compound, space group, system, theory, remark, result
Nb2VCr, "Cmmm, #65", -, MACE-MPA-0 (machine-learned potential), -, volume per atom 15.4 Å³ per atom
K2MnI2Cl4, "I4/mmm, #139", -, r²SCAN, -, calculated density 3.188 g/cm³; average nearest-neighbour interatomic distance 2.680 Å; unit-cell edge length a 7.331 Å; unit-cell edge length c 10.25 Å; mean nearest-neighbour distance of Cl 2.273 Å; mean nearest-neighbour distance of I 2.719 Å
ZrS2Br2, C2/m, "sheet, 3 layers", r2SCAN+D3(BJ)-ATM, -, EA 4.58 eV
Sc3Rh2In3, "P-62m, #189", "Al incorporated on the In sublattice (AlIn), substitution level 1/9", HSE06, -, density of states within about 0.4 eV of the Fermi energy 0.494 states/eV per atom
RbO8, C2/m, "(100) surface, 14.0 Å film", PBEsol, -, average nearest-neighbour interatomic distance 1.418 Å; vertical distance between the film's topmost and bottommost nuclei 14.26 Å; smallest interatomic separation 1.220 Å
TaNb4CN4, I4mm, "(110) surface, 4.4 Å film", PBEsol, -, density of states within about 0.2 eV of the Fermi energy 0.562 states/eV per atom
AlHfNbO6, "P42nm, #102", "neutral Nb on the Hf site (NbHf), 36-atom cell, chemical potentials of the pure elements", r2SCAN+rVV10, -, defect formation enthalpy ΔHf 2.78 eV
HfNbMn2, "Fm-3m, #225", "(110) face, film 4.3 angstroms in thickness", mBEEF, -, net spin moment 0.95 μB per atom
ZrTi2Nb2N5, "I4mm, #107", "(110) face, film 4.4 angstroms in thickness", r2SCAN+D3(BJ), -, WF 2.64 eV
KMg4Bi3, "P4/mmm, #123", "neutral vacant Bi site (VBi) (4-fold site), 32-atom cell, chemical potentials of the pure elements", r²SCAN, doubtful, defect formation enthalpy ΔHf 2.43 eV
Ti6Ga2C, "P-62m, #189", -, LDA, -, density of states within about 0.4 eV of the Fermi energy 0.950 states/eV per atom
ordered In0.5Al0.5P, "Cm, #8", "neutral P on the In site (PIn) (site 1 of 3), 36-atom cell, chemical potentials of the pure elements", LDA, doubtful: it includes the strain energy of another functional's geometry, defect formation enthalpy ΔHf 2.09 eV